DFT results

DFT (LDA) predicts that tetragonal intermetallic RuPdAl2 (space group P4/mmm, tetragonal) (remark: doubtful: the cell and its end members may not have kept one structure) has a PdAl–RuAl mixing energy (Pm-3m endmembers as reference) of -89.26 meV/atom.